Ir2Pt [P-3m1] / r2SCAN / mean Bader basin volume (Ir): 14.4 Å³ / mean Bader basin volume (Pt): 14.9 Å³
In5MgSc6 [Immm] / r2SCAN / mean Bader basin volume (Sc): 13.9 Å³ / mean Bader basin volume (Mg): 10.2 Å³ / mean Bader basin volume (In): 34.8 Å³
Ag6SnZn5 [P2/m] / r2SCAN / mean Bader basin volume (Ag): 18.1 Å³ / mean Bader basin volume (Zn): 13.8 Å³ / mean Bader basin volume (Sn): 20.4 Å³
Na2O6PbRh2 [C2/m] / r2SCAN / mean Bader basin volume (Na): 8.3 Å³ / mean Bader basin volume (Pb): 15.2 Å³ / mean Bader basin volume (Rh): 12.4 Å³ / mean Bader basin volume (O): 13.9 Å³